diamond cubic Si [Fd-3m], Sn on Si's site next to interstitial H, charge 0, spin 1/2, about C3v symmetry, nucleus: Si with 4 Si at 2.35 to 2.36 Å, 6.02 Å from the atom with the most spin, mean of 3 alike; HSE06 (remark: this charge is never the stable one; sensitive to the k-mesh; rough, as it's sensitive to the k-mesh; the isotropic part lacks core polarization); principal ²⁹Si hyperfine value (smallest in size): -5.22 MHz; principal ²⁹Si hyperfine value (middle in size): -5.64 MHz; principal ²⁹Si hyperfine value (largest in size): -10.1 MHz
α-quartz SiO2 [P3221], Ir on Si's site, charge +2, spin 1/2, about C2 symmetry, nucleus: Si with 4 O at 1.58 to 1.74 Å, 3.2 Å from the atom with the most spin, mean of 2 alike; HSE06 (remark: the isotropic part lacks core polarization); principal ²⁹Si hyperfine value (smallest in size): -1.92 MHz; principal ²⁹Si hyperfine value (middle in size): -2.11 MHz; principal ²⁹Si hyperfine value (largest in size): -4.80 MHz